First-principles data

crystal & case & method & remark & result \\
\hline
vacuum-separated HfO$_2$ (-111) slab containing 6 cation layers and constructed from the monoclinic structure (space group P21/c) & with 2 H2O taken up on each face, doped with 2 N for O and 1 O vacancy per 44 Å² cell, dopants in the outermost cation layer & one-shot HSE06 on r²SCAN+rVV10 orbitals and geometries & not checked against measurements & nitrogen doping energy ΔE for film + NH$_3$ → doped film + H$_2$O 1.057 eV per N \\
vacuum-separated ZrO$_2$ (-111) slab containing 6 cation layers and constructed from the monoclinic structure (space group P21/c) & bare, doped with 1 N for O and 1 F for O per 44 Å² cell, dopants in the outermost cation layer & one-shot HSE06 on r²SCAN+rVV10 orbitals and geometries & not checked against measurements & nitrogen dissolution energy (HF + NH$_3$ in, H$_2$O out) 0.848 eV per N \\
vacuum-separated Hf$_{0.5}$Zr$_{0.5}$O$_2$ (-111) slab containing 6 cation layers and constructed from the monoclinic structure (space group P21/c) & Hf and Zr in alternate planes, with 2 H2O taken up on each face, doped with 2 N for O and 1 O vacancy per 44 Å² cell, dopants in the second cation layer at the face with the higher vacuum level before doping & PBEsol on r²SCAN+rVV10 geometries & not checked against measurements & nitrogen doping energy ΔE for film + NH$_3$ → doped film + H$_2$O 2.872 eV per N \\
substrate-free (0001) slab of 6 cation planes cut from hexagonal La$_2$O$_3$ (space group P-3m1) & indexed on a 3.9 × 3.9 × 6.1 Å cell, 2×2 cell, bare, doped with 2 N for O and 1 O vacancy per 53 Å² cell, dopants in the outermost cation layer & r²SCAN on r²SCAN+rVV10 geometries & not checked against measurements & nitrogen doping energy ΔE for film + NH$_3$ → doped film + H$_2$O 3.685 eV per N; change in E$_{vac}$(dopant side) − E$_{vac}$(far side) due to doping -0.28 eV \\